Calculated properties

At the DFT (PBEsol) level, the (010) surface of Fe2CoPt3 (Cmmm) (11.4 Å film) shows a net spin moment of 1.50 μ_B/atom. According to OFR2, Ti2WMoTe8 (P-6m2) has a density of states N(E) averaged over approximately EF ± 0.4 eV of 0.355 states/eV per atom. At the HISS level, the (101) surface of ReCr2O6 (P42/mnm) (8.0 Å film) shows a highest spin magnetic moment among all atomic sites of 2.589 μB. According to DFT (PBEsol), the (101) surface plane of Mn8Co (I4/mmm) (12.5-Å-thick slab) (remark: doubtful) has a calculated VBM–CBM gap of 0.00 eV. According to DFT (r2SCAN), tungsten-site iridium (Ir_W) in BaWO4 (C2/c) (site fraction 1/4) has a cell spin magnetic moment of 1 μB and a highest spin magnetic moment among all atomic sites of 0.384 μB. At the DFT (PBEsol) level, the (100) surface plane of Mn2Hg5 (P4/mbm) (9.7-Å-thick slab) shows an E_vac − EF of 4.26 eV. At the hybrid DFT (HSE06) level, Nb substituting for Hf in La3HfBi5 (P63/mcm) (1 in 4) shows a substitution energy of 0.98 eV. At the vdW-DF3-opt1 level, the (110) surface plane of VNiGa2 (P4/mmm) (7.7-Å-thick slab) (remark: doubtful: it includes the strain energy of another functional's geometry) shows a surface energy of 1.66 J m-2. According to BEEF-vdW, Ta2NbMo2S10 (Cm) (remark: doubtful: it includes the strain energy of another functional's geometry) has an E_f of -1.00 eV per atom. According to DFT (PBEsol), La2RhPt3Si4 (P-4m2) has an incompressibility of 158 GPa. According to hybrid DFT (HSE06), IrPtNi3Al5 (P4mm) has a calculated VBM–CBM gap of 0.00 eV. At the HISS level, the (101) surface of CaCoSb2 (P4/nmm) (7.8 Å film) (remark: doubtful: it includes the strain energy of another functional's geometry) shows a surface energy of 0.44 J m-2.